Computed values

HSE06 run on BeZr in Cmcm, No. 63 finished: calculated energy gap = 0.00 eV
PBEsol run on Ca3MgPNI2 in Pm, No. 6 finished: frequency of the lowest Γ-point optical mode (negative values denote imaginary frequencies) = 55.41 cm^-1, average high-frequency dielectric constant = 6.282, static refractive index n(0) averaged over directions = 2.506
r2SCAN run on CsLiZnSe2 in I-4m2 finished: static dielectric constant κ = 9.4
HSE06 run on InGaS2 in P21/m, +2.4% biaxial strain in the (010) plane finished: calculated smallest direct gap = 2.044 eV, total energy per atom referenced to zero strain = 2.979 meV/atom, average in-plane stress (σ_xx + σ_yy)/2 (tensile > 0) = 0.623 GPa